Simulation summary

| Crystal | Symmetry | System | Method | Remark | Result | observed |
|---|---|---|---|---|---|---|
| Nb$_3$B$_4$ | Immm, orthorhombic | +3% shear strain between [010] and [001] | DFT (PBEsol) | without LO-TO splitting | maximum zone-center phonon frequency (no LO-TO splitting) 760 cm⁻¹ | - |
| Li$_2$CdSnTe$_4$ | I-42m, tetragonal | - | SOGGA11 | - | CBM effective mass 0.36 m_0 | - |
| CsRb$_3$Sr$_2$Ca$_2$As$_4$ | Fmm2, orthorhombic | at 1.5 GPa | DFT (LDA) | - | calculated band gap 1.01 eV | - |
| NbMo$_3$ | Fm-3m, cubic | - | DFT (PBEsol) | - | θ$_D$ from the mean sound velocity 442.5 K | - |
| LiSO3F | C2/m | - | CHGNet 0.3.0+D3(BJ) (machine-learned potential) | without LO-TO splitting | maximum zone-center phonon frequency (no LO-TO splitting) 1252 cm⁻¹ | - |
| SrAg5 | F-43m | at 2 GPa | DFT (r2SCAN) | - | lattice parameter a 7.870 Å; crystal density 8.543 g/cc; average nearest-neighbor distance ⟨d$_{NN}$⟩ 2.932 Å; shortest Sr–neighbor distance in the first coordination shell 3.265 Å; maximum distance from Sr to its first-shell neighbors 3.408 Å; volume strain ε$_V$ -2.643 % | SrAg5 (hexagonal, P6/mmm) at ambient pressure: density = 8.16 g/cm³ |
| YScCu2Ga2 | P-3m1 | at 6 GPa | DFT (r2SCAN) | - | volume strain ε$_V$ -5.518 % | - |
| InAlGa2AsSb3 | Pm | - | DFT (LDA) | - | formation energy referenced to the Pm phases of InAl$_3$AsSb$_3$ and InGa$_3$AsSb$_3$ 1.640 meV/atom | - |
| Ca2MgO3 | P-3m1 | - | DFT (PBEsol) | without LO-TO splitting | maximum zone-center phonon frequency (no LO-TO splitting) 555 cm⁻¹ | - |
| Ga$_2$Al$_4$P$_3$As$_3$ | P3m1, trigonal | - | DFT (PBEsol) | - | ΔE$_f$ -0.44 eV atom⁻¹ | - |
| NbReMo2Se8 | Pmm2 | +3% biaxial strain in the (010) plane, other dimensions held | r2SCAN+rVV10 | - | average DOS within approximately ±0.4 eV of the Fermi level 0.398 states/eV per atom; energy relative to the unstrained structure 23.05 meV/atom; half-trace of the in-plane stress tensor (compression negative) 5.693 GPa | - |
| CdGa$_4$As$_4$Se | R3m, rhombohedral | - | DFT (PBEsol) | without LO-TO splitting | maximum zone-center phonon frequency (no LO-TO splitting) 267 cm⁻¹ | - |
| Mg$_3$ZnAl$_3$Ge$_2$ | P-62m, hexagonal | - | PET-MAD-S 1.6 (machine-learned potential) | - | mean atomic volume 17.8 A^3/atom | - |
| AgAu$_3$Br$_3$I | Cm, monoclinic | - | DFT (PBEsol) | - | ε$_∞$ (isotropic average) 5.319; isotropically averaged refractive index n(λ → ∞) 2.306 | - |
| CdZn$_3$W$_4$O$_{16}$ | P2, monoclinic | - | DFT (r2SCAN) | - | ΔE$_f$ -2.11 eV atom⁻¹ | - |
| HfTi$_2$C$_3$ | P-3m1, trigonal | at 5 GPa | DFT (PBEsol) | - | volume strain ε$_V$ -2.391 % | - |
| BaGa4 | I4/mmm | - | MACE-MPA-0 (machine-learned potential) | - | ΔE$_f$ -0.46 eV atom⁻¹ | - |
| 1T-HfSe$_2$ | - | +1% uniaxial strain along [0001] | rev-vdW-DF2 | without LO-TO splitting | maximum zone-center phonon frequency (no LO-TO splitting) 215 cm⁻¹ | - |
| Pb2Fe2OS2F2 | I4/mmm | at 4 GPa | PET-OMat-S (machine-learned potential) | - | lowest ω$_{opt}$(Γ) (< 0 if imaginary) 48.21 cm⁻¹ | - |
| WNbC2 | R3m | - | hybrid DFT (HSE06) | - | ΔE$_f$ -0.25 eV atom⁻¹ | - |
| TaSb$_2$ | I4/mmm, tetragonal | on the lattice of HfSb2 | DFT (PBEsol) | - | (ρλ)_c 10.11 10⁻¹⁶ Ω m² | - |
| Cd$_2$HgS$_2$Te | Imm2, orthorhombic | - | DFT (r2SCAN) | - | harmonic average of the effective mass of holes over crystal directions 0.155 m_0 | - |
| WAl | P4/nmm, tetragonal | - | DFT (PBEsol) | without LO-TO splitting | maximum zone-center phonon frequency (no LO-TO splitting) 368 cm⁻¹ | - |
| CsBeAs | P-6m2, hexagonal | - | MACE-MPA-0 (machine-learned potential) | without LO-TO splitting | maximum zone-center phonon frequency (no LO-TO splitting) 464 cm⁻¹ | - |